Calculated properties

[transition-state theory on optB88-vdW//r2SCAN+rVV10] amorphous SiO2 with 4.1 OH per nm², dichlorobis(cyclopentadienyl)hafnium adsorbed on a full inhibitor layer of (dimethylamino)trimethylsilane (bound by SiMe3(NMe2) + H* → SiC3H9* + C2H7N; 2.8 per nm²), less one molecule per cell,, 1.45 nm² cell (remark: not checked against measurements; one patch of a glass that a learned potential made; the slab has a lower form; with estimated vibrations): Arrhenius activation energy of molecular desorption (250 °C) = 1.00 eV, log10 of the rate constant of molecular desorption in s⁻¹ (150 °C) = 5.7, log10 of the rate constant of molecular desorption in s⁻¹ (250 °C) = 8.0, log10 of the rate constant of molecular desorption in s⁻¹ (350 °C) = 9.6